First-principles data

lithium lanthanum telluride (LiLaTe2) in No. 166 by LDA (VWN) → calculated bandgap 1.13 eV
magnesium zinc sulfide (MgZn3S4) in No. 156 by LDA → minimum optical phonon frequency ω_min at the Γ point (imaginary modes negative) 51.26 cm^-1